formula; theory; remark; result
Ir (111) [Fm3̄m]/BN (0001) [P6₃/mmc] interface; r2SCAN+rVV10; -; "minimum atom–atom distance between film and substrate 3.30 Å; potential step due to the interface dipole 1.02 eV"
Au (111) on PbF₂ (110) (fluorite type); r2SCAN+rVV10; this method failed a lab check: a work of adhesion's change between two substrates; "interfacial work of separation 0.49 J/m^2; adhesion work (no more than twice the surface energy of the metal) 0.49 J/m^2; wetting angle 127 degrees"
As₂Te₃ (201) [C2/m] grown on In₂Si₂O₇ (110) [C2/m]; r2SCAN+rVV10 with HSE06 band edges; -; "valence band discontinuity ΔEv (positive if higher in As₂Te₃) 3.03 eV; conduction band discontinuity ΔEc (positive if higher in As₂Te₃) -1.09 eV"
crystalline Zr₃Hf on a-ZrO₂, with 7 interfacial O atoms per nm²; r²SCAN; a learned potential made the glass; "electrode work function (WF) after interface cleavage 3.581 eV; work of separation W_sep without relaxation 3.308 J/m^2"
Al/3C-SiC (001) Schottky contact; r²SCAN; -; interface energy E_int 1.96 J/m^2
amorphous Ta0.7La0.3O2.2 on monolayer MoSe2; r²SCAN; "a learned potential made the glass; this method failed its lab check"; "gate insulator density ρ_ins 7.265 g/cm3; ε_inf (insulator) 4.108"
LaNi₂ (110) [Fd3̄m]/GdGaO₃ (100) [Pnma] interface; r2SCAN+rVV10; -; "minimum atom–atom distance between film and substrate 1.93 Å; potential step due to the interface dipole -1.62 eV"
CuAlO₂ (011̄2) [R3̄m]/InGaSb₂ (100) [P4̄m2] [zincblende (110)] interface; r2SCAN+rVV10; -; "interfacial work of separation 0.40 J/m^2; minimum atom–atom distance between film and substrate 2.39 Å; potential step due to the interface dipole -0.11 eV"
PbHfₓSn₁₋ₓO₃ (x = 0.25)/KTaₓNb₁₋ₓO₃ (x = 0.25) interface on a (001) KTa₀.₂₅Nb₀.₇₅O₃ substrate; a dielectric-dependent hybrid + SOC; -; "valence band discontinuity ΔEv (positive if higher in PbHf₀.₂₅Sn₀.₇₅O₃) 0.495 eV; calculated bandgap of PbHf₀.₂₅Sn₀.₇₅O₃ 3.357 eV; calculated bandgap of KTa₀.₂₅Nb₀.₇₅O₃ 3.019 eV"
ScRu/CdSe (101̄0) Schottky contact; r2SCAN with HSE06 band edges; this method failed its lab check; "electron barrier height -0.49 eV; hole barrier height 1.91 eV"
ScNiGa₂/AlN (101̄0) Schottky contact; r2SCAN with HSE06 band edges; this method failed its lab check; "electron barrier height 1.97 eV; hole barrier height 3.63 eV"
CdSe (110) [F4̄3m] grown on SrH₂ (011) [Pnma]; r2SCAN+rVV10 with HSE06 band edges; -; "valence band discontinuity ΔEv (positive if higher in CdSe) 1.05 eV; conduction band discontinuity ΔEc (positive if higher in CdSe) -1.77 eV"